Task: estimate the RPBE on rescaled r2SCAN geometries result for interstitial Cl in WN (Pm-3m) (Cl takes a site of N and pushes that atom out, under 1 bar each of HCl and H2, if no compound forms) (remark: not checked against measurements; the lowest interstitial has a host atom off its site, which may take a high barrier to reach; in the undisturbed crystal it would dissolve less, bind to vacancies much more strongly and perhaps move faster).
Answer: log10 of the equilibrium concentration of dissolved Cl in atoms per host atom at 100 °C -65.9, log10 of the equilibrium concentration of dissolved Cl in atoms per host atom at 400 °C -38.6 and log10 of the equilibrium concentration of dissolved Cl in atoms per host atom at 800 °C -25.9